{"compound": "orthorhombic La3Pd3Zn", "space_group": "Cmcm, No. 63", "method": "DFT (r2SCAN)", "interband ε2 (3 eV)": 9.0, "interband ε2 (5 eV)": 7.2}
{"compound": "orthorhombic Hf2AgC", "space_group": "Cmcm, No. 63", "method": "DFT (r2SCAN)", "interband ε2 (3 eV)": 9.8, "interband ε2 (5 eV)": 7.3}